DFT results

Q: What does DFT-r2SCAN give for Ba2Ag2In [C2/m]?
A: The mean net atomic charge of Ba from Bader analysis is 1.14 e, the mean net atomic charge of Ag from Bader analysis is -0.94 e and the mean net atomic charge of In from Bader analysis is -0.40 e.

Q: What does DFT-r2SCAN give for BaAu9In2 [R-3m]?
A: The mean net atomic charge of Ba from Bader analysis is 1.41 e, the mean net atomic charge of Au from Bader analysis is -0.28 e and the mean net atomic charge of In from Bader analysis is 0.57 e.

Q: What does DFT-r2SCAN give for YNiRuB2 [I-4m2]?
A: The mean net atomic charge of Y from Bader analysis is 1.79 e, the mean net atomic charge of Ni from Bader analysis is -0.19 e, the mean net atomic charge of Ru from Bader analysis is -0.53 e and the mean net atomic charge of B from Bader analysis is -0.54 e.

Task: estimate the r2SCAN+rVV10 result for C6H10FNO4 [P-1].
Answer: mean net atomic charge of C from Bader analysis 0.77 e, mean net atomic charge of H from Bader analysis 0.23 e, mean net atomic charge of O from Bader analysis -1.22 e, mean net atomic charge of N from Bader analysis -1.32 e and mean net atomic charge of F from Bader analysis -0.67 e

Task: estimate the DFT-r2SCAN result for LaYInAl [P4mm].
Answer: mean net atomic charge of La from Bader analysis 1.11 e, mean net atomic charge of Y from Bader analysis 1.41 e, mean net atomic charge of In from Bader analysis -1.24 e and mean net atomic charge of Al from Bader analysis -1.28 e

Q: What does r2SCAN+rVV10 give for RbAuBr6 [P-1]?
A: The mean net atomic charge of Rb from Bader analysis is 0.86 e, the mean net atomic charge of Au from Bader analysis is 0.53 e and the mean net atomic charge of Br from Bader analysis is -0.23 e.

Q: What does DFT-r2SCAN give for ZnSnF4 [P-1]?
A: The mean net atomic charge of Zn from Bader analysis is 1.53 e, the mean net atomic charge of Sn from Bader analysis is 1.62 e and the mean net atomic charge of F from Bader analysis is -0.79 e.

Q: What does DFT-r2SCAN give for VMoGaC [P63mc]?
A: The mean net atomic charge of V from Bader analysis is 1.23 e, the mean net atomic charge of Mo from Bader analysis is 0.83 e, the mean net atomic charge of Ga from Bader analysis is -0.43 e and the mean net atomic charge of C from Bader analysis is -1.62 e.

Q: What does DFT-r2SCAN give for Zr3Co2RuGa3 [P-62m]?
A: The mean net atomic charge of Zr from Bader analysis is 1.48 e, the mean net atomic charge of Co from Bader analysis is -1.19 e, the mean net atomic charge of Ru from Bader analysis is -1.08 e and the mean net atomic charge of Ga from Bader analysis is -0.33 e.

Task: estimate the r2SCAN+rVV10 result for C12H8Cl2CoN4S2 [P-1].
Answer: mean net atomic charge of Co from Bader analysis 1.25 e, mean net atomic charge of C from Bader analysis 0.29 e, mean net atomic charge of N from Bader analysis -1.37 e, mean net atomic charge of H from Bader analysis 0.10 e, mean net atomic charge of S from Bader analysis 0.20 e and mean net atomic charge of Cl from Bader analysis -0.22 e

Q: What does r2SCAN+rVV10 give for C12H14Cl2N2OSZn [P-1]?
A: The mean net atomic charge of N from Bader analysis is -1.34 e, the mean net atomic charge of H from Bader analysis is 0.10 e, the mean net atomic charge of Zn from Bader analysis is 1.26 e, the mean net atomic charge of C from Bader analysis is 0.13 e, the mean net atomic charge of O from Bader analysis is -1.33 e and the mean net atomic charge of S from Bader analysis is 1.24 e.

Task: estimate the DFT-r2SCAN result for CaSe2O5 [Pbca].
Answer: mean net atomic charge of Ca from Bader analysis 1.67 e, mean net atomic charge of Se from Bader analysis 2.06 e and mean net atomic charge of O from Bader analysis -1.16 e

Task: estimate the DFT-r2SCAN result for FeNiPt4 [Cmmm].
Answer: mean net atomic charge of Fe from Bader analysis 0.98 e, mean net atomic charge of Ni from Bader analysis 0.40 e and mean net atomic charge of Pt from Bader analysis -0.34 e

Task: estimate the DFT-r2SCAN result for Zr2Pd2Zn3 [C2/m].
Answer: mean net atomic charge of Zr from Bader analysis 1.57 e, mean net atomic charge of Pd from Bader analysis -1.32 e and mean net atomic charge of Zn from Bader analysis -0.17 e

Task: estimate the DFT-r2SCAN result for LaAgIn3 [I4mm].
Answer: mean net atomic charge of La from Bader analysis 1.48 e, mean net atomic charge of Ag from Bader analysis -0.77 e and mean net atomic charge of In from Bader analysis -0.24 e

Task: estimate the DFT-r2SCAN result for Pb3V2O8 [P21/c].
Answer: mean net atomic charge of Pb from Bader analysis 1.49 e, mean net atomic charge of V from Bader analysis 2.23 e and mean net atomic charge of O from Bader analysis -1.12 e

Q: What does r2SCAN+rVV10 give for TiP2S8Cl2 [P21/c]?
A: The mean net atomic charge of Ti from Bader analysis is 1.96 e, the mean net atomic charge of P from Bader analysis is 1.61 e, the mean net atomic charge of S from Bader analysis is -0.51 e and the mean net atomic charge of Cl from Bader analysis is -0.54 e.

Task: estimate the DFT-r2SCAN result for Ba3AuZn [P21/m].
Answer: mean net atomic charge of Ba from Bader analysis 0.91 e, mean net atomic charge of Au from Bader analysis -1.73 e and mean net atomic charge of Zn from Bader analysis -1.00 e

Task: estimate the DFT-r2SCAN result for Sr2MgGa3Ge4 [P-4m2].
Answer: mean net atomic charge of Sr from Bader analysis 1.40 e, mean net atomic charge of Mg from Bader analysis 1.50 e, mean net atomic charge of Ga from Bader analysis -0.02 e and mean net atomic charge of Ge from Bader analysis -1.06 e

Q: What does DFT-r2SCAN give for ordered BaIn0.5Al0.5 [Imm2]?
A: The mean net atomic charge of Ba from Bader analysis is 1.04 e, the mean net atomic charge of In from Bader analysis is -1.51 e and the mean net atomic charge of Al from Bader analysis is -0.57 e.

Task: estimate the DFT-r2SCAN result for RhSbS [Pbca].
Answer: mean net atomic charge of Rh from Bader analysis -0.07 e, mean net atomic charge of Sb from Bader analysis 0.71 e and mean net atomic charge of S from Bader analysis -0.63 e

Task: estimate the DFT-r2SCAN result for ZrFe4As2 [P42/mnm].
Answer: mean net atomic charge of Zr from Bader analysis 1.61 e, mean net atomic charge of Fe from Bader analysis 0.19 e and mean net atomic charge of As from Bader analysis -1.18 e

Q: What does r2SCAN+U+rVV10 give for TlAgCo2Cl6 [C2/c]?
A: The mean net atomic charge of Tl from Bader analysis is 0.77 e, the mean net atomic charge of Ag from Bader analysis is 0.64 e, the mean net atomic charge of Co from Bader analysis is 1.23 e and the mean net atomic charge of Cl from Bader analysis is -0.64 e.

Task: estimate the DFT-r2SCAN result for ScMgGaAl [Pmmm].
Answer: mean net atomic charge of Sc from Bader analysis 1.29 e, mean net atomic charge of Mg from Bader analysis 1.48 e, mean net atomic charge of Ga from Bader analysis -1.70 e and mean net atomic charge of Al from Bader analysis -1.07 e